Task: estimate the G0W0@ωB97X-D3(BJ)//ωB97X-D3(BJ) result for gaseous AsH2(SH) (name: (sulfanyl)arsine) (remark: not checked against measurements).
Answer: IE of occupied level 7, numbered from the top with degenerate levels merged 23.3 eV

Task: estimate the DFT (r2SCAN) result for P42/nmc tetragonal Hf0.5Zr0.5O2, Pr on 12.5% of cation sites, compensating O vacancies on 3.12% of O sites (0 GPa, Hf14Zr14Pr4O62 quasirandom supercell, single configuration) (remark: not checked against measurements; the tetragonal cell is distorted, and is tetragonal only on average; the atoms moved further after the cell was relaxed, which leaves some stress).
Answer: shortest pseudocubic lattice parameter 5.148 Å, intermediate edge length of the pseudocubic cell 5.151 Å and maximum pseudocubic lattice parameter 5.203 Å

Q: What does ωB97X-D3(BJ) give for gaseous Pt(CH3)2(PH2)Cp?
A: The dipole moment is 2.44 D.

Task: estimate the r2SCAN+rVV10 result for a Ga atom (bonded to 3 C, and to O of the surface) of intact adsorbed GaEt3 on pristine (101) facet of anatase TiO2 (coverage = 0.86/nm2).
Answer: shortest Ga–C bond length 1.98 Å, longest Ga-C bond distance 2.01 Å, Ga–O bond length to the surface 2.14 Å and height along the surface normal, measured from the adsorbate-free slab's topmost heavy atom 2.0 Å

Task: estimate the PBEsol + a Boltzmann size-effect model result for hexagonal Laves phase YOs2 (monocrystalline with (10-10) top facet, current flow along [-12-10], zero surface specularity) (remark: not checked against measurements; its bulk resistivity comes from a calculation that missed its lab check; the phonons aren't converged; the lattice has imaginary phonons at 295 K in one or more functionals; the mean free path is too short for Boltzmann transport to be reliable).
Answer: ρ(295 K) of a square wire, w = h = 5 nm 109 μΩ·cm, ρ(295 K) of a square wire, w = h = 10 nm 97.3 μΩ·cm and ρ(295 K) of a square wire, w = h = 20 nm 91.7 μΩ·cm

Task: estimate the rev-vdW-DF2 result for SiH3Cl adsorbed on Si-terminated MnP-type RhSi(011) (axes b < a < c) precovered with 12.6 Si per nm² (1.58 nm² cell) (remark: the search may have missed a lower arrangement of the layer).
Answer: Si–H bond length in the adsorbate 1.49 Å and Si–Cl bond length in the adsorbate 2.08 Å

Task: estimate the r2SCAN+rVV10 result for bare ZrO2(001) (monoclinic, rearranged, 11.2 HCl adsorbed per nm²) (surface unit cell of 1.07 nm²) (remark: a rebuilt layer, which a real surface needn't reach).
Answer: number of cleaved back bonds in the supercell 5

Task: estimate the r2SCAN-D4/SMD//B3LYP-D4 result for OH⁻-mediated In–As bond scission in the InAs model cluster In(OH)2(H2O)-AsH2 in water (hydrolysis reaction, 3 additional explicit waters, etchant concentration 1 mol/L) (remark: this method missed its lab check; the change with temperature is unreliable; the metal has fewer neighbors than in many solids, so may react far more easily than its film; the metal may hold too few waters; ωB97M-V's barriers on metals are below measured ones).
Answer: log10 k (Eyring, per bond, k in s⁻¹, 80 °C, 1 M etchant) -1.9

Q: What does optB88-vdW//rev-vdW-DF2 give for Al(CH3)Cl2 on the (101) face of Al/Cu-terminated θ-CuAl2 (remark: the same calculation in rev-vdW-DF2 missed its lab check)?
A: The adsorption energy, with more negative values meaning stronger binding is -1.44 eV and the formation energy relative to Al(s), CH4(g), HCl(g) and H2(g) is -3.22 eV.

Task: estimate the DFT (r2SCAN) result for Ca on Ga's site next to Mn on Ga's site in wurtzite GaN (space group P63mc) (in its lowest form at each charge) (remark: not checked against measurements).
Answer: defect relaxation volume in charge state +1 at E_F = E_VBM 9.5 Å^3, charge-state +1 relaxation volume, Fermi level pinned to the conduction band edge 15.2 Å^3, formation energy shift per percent of tensile biaxial (001) strain, q = +1, at E_F = E_V -237 meV/%, strain sensitivity of the defect formation energy under [100] uniaxial tensile stress, signed minimum over orientations (q = +1, Fermi level at VBM) -86 meV/% and strain coefficient of the formation energy (tension positive) for uniaxial loading along [100] with free lateral relaxation, most positive over orientations, charge +1, Fermi level at E_V -68 meV/%

Task: estimate the harmonic transition-state theory on rev-vdW-DF2 result for the surface reaction CH3CH(CH3)OH(ads) → CH3C(CH3)OH(ads) + H(ads) on Cp-covered Ru(0001) (1.9 Cp nm⁻²) (1.59 nm² surface supercell) (remark: this method missed its lab check on clean surfaces' barriers; any barrier to entering the layer is left out; may be too fast, as any rise to the separated fragments isn't counted).
Answer: log₁₀ of the reaction probability per gas-surface collision at 300 °C, without blocking by the layer -5.6

Task: estimate the RPBE//rev-vdW-DF2 result for the reaction SiN(CH3)2* → N(CH3)2* + Si* on Mo/Si-terminated tetragonal MoSi2(110) (remark: not checked against measurements).
Answer: reaction energy with each species adsorbed separately -0.07 eV

Task: estimate the r2SCAN on HSE06 geometries result for a lead-for-hafnium substitution (Pb_Hf) in monoclinic hafnium oxide (space group P21/c) (charge +1, spin 1/2, about C1 symmetry, nucleus: Pb with 7 O at 2.10 to 2.35 Å, part of the defect, 2.35 Å from the atom with the most spin) (remark: the isotropic part lacks core polarization).
Answer: isotropic hyperfine splitting constant of ²⁰⁷Pb -123 MHz and b for ²⁰⁷Pb (A∥ = a + 2b) -4.90 MHz

Q: What does optB86b-vdW on r2SCAN geometries give for a lanthanum-for-niobium substitution (La_Nb) in niobium nitride (space group P-6m2) (chemical potentials bounded by the elemental phases or spontaneous vacancy formation, competing compounds not considered) (remark: not checked against measurements)?
A: The dissolution energy of La from bulk La (Nb-rich) is 3.78 eV and the dissolution energy of La from bulk La (N-rich) is 1.11 eV.

Task: estimate the optB88-vdW//rev-vdW-DF2 result for the dissociation of adsorbed CH3Br into adsorbed CH3 and Br on W(110) (remark: the same calculation in rev-vdW-DF2 missed its lab check).
Answer: E_TS − E_IS, with the adsorbed reactant as initial state 0.29 eV and saddle-point energy with respect to the gaseous reactant -0.55 eV

Task: estimate the G0W0@ωB97X-D3(BJ)//ωB97X-D3(BJ) result for gaseous Ru(acac)(CO)2 (name: (acetylacetonato)dicarbonylruthenium) (remark: not checked against measurements).
Answer: IE of occupied level 13, numbered from the top with degenerate levels merged 14.5 eV, IE of occupied level 14, numbered from the top with degenerate levels merged 14.7 eV, IE of occupied level 15, numbered from the top with degenerate levels merged 15.1 eV, IE of occupied level 16, numbered from the top with degenerate levels merged 15.1 eV, IE of occupied level 17, numbered from the top with degenerate levels merged 15.3 eV and IE of occupied level 18, numbered from the top with degenerate levels merged 15.4 eV